DFT results

[DFT-PBEsol] Mg2GdAu (I4/mmm): E_f = -0.3 eV/atom
[DFT-PBEsol] PdRb2BrCl2I (Amm2, orthorhombic): E_f = -1.3 eV/atom
[DFT-r2SCAN] Ni4Ru2WVSi10 (C2, monoclinic): E_f = -0.3 eV/atom
[DFT-r2SCAN] CdTeMoO6 (P2_12_12, orthorhombic) (remark: doubtful: it includes the strain energy of another functional's geometry): E_f = -1.6 eV/atom
[SevenNet-l3i5 (machine-learned potential)] InBa3O4F (I4/mcm, tetragonal): E_f = -2.5 eV/atom
[DFT-HSE06] K2GeBr4 (I4/mmm, tetragonal): E_f = -1.3 eV/atom
[DFT-r2SCAN] B5PAs2Sb2 (I-4m2, tetragonal): E_f = 0.1 eV/atom
[BLYP] Mg2HgSeTe2 (C222, orthorhombic) (remark: doubtful: it includes the strain energy of another functional's geometry): E_f = -0.7 eV/atom
[PET-OMat-S (machine-learned potential)] InAuCoSb (P-1, triclinic): E_f = 0.0 eV/atom
[DFT-PBEsol] Nb3PdO8 (Cm): E_f = -2.2 eV/atom
[DFT-PBEsol] GaSr2Se4 (P2_1/c, monoclinic): E_f = -1.4 eV/atom
[DFT-HSE06] UPdGe (P-62m) (remark: doubtful: it includes the strain energy of another functional's geometry): E_f = -0.8 eV/atom
[r2SCAN-L] stannite-type SnHgCu2S4: E_f = -0.4 eV/atom
[DFT-HSE06] Zr4AuCu (I422) (remark: doubtful: it includes the strain energy of another functional's geometry): E_f = -0.2 eV/atom
[RPA@r2SCAN] Zr5Ge (P-62m, hexagonal): E_f = -0.2 eV/atom
[DFT-r2SCAN] Ti2Nb2CoAl7 (Imm2): E_f = -0.4 eV/atom
[DFT-PBEsol] Cr2YGe2 (I4/mmm, tetragonal): E_f = -0.4 eV/atom
[DFT-PBEsol] La2NiZnO6 (R-3): E_f = -2.4 eV/atom
[DFT-r2SCAN] ZrMn2CSi (Cmcm, orthorhombic), FM ordering: E_f = -0.5 eV/atom
[DFT-r2SCAN] HgPbSe2 (C2/m, monoclinic): E_f = -0.4 eV/atom
[BEEF-vdW] Rb3KCu2Sb2 (Pm): E_f = -0.3 eV/atom
[PET-OMAD-S+D3(BJ) (machine-learned potential)] PbCs2Te2 (Ibam, orthorhombic): E_f = -0.7 eV/atom
[WC] Pt6MnCr (P4/mmm, tetragonal) (remark: doubtful: it includes the strain energy of another functional's geometry): E_f = -0.3 eV/atom
[DFT-PBEsol] GaIn5P3Sb3 (Pmm2, orthorhombic): E_f = -0.1 eV/atom